Simulation summary

Pb2CdSnSe4 (P2/m) by MACE-MPA-0 (machine-learned potential) -> volume 27.8 Å³/atom
Zn2SSe (I-42d) by r²SCAN -> volume 21.1 Å³/atom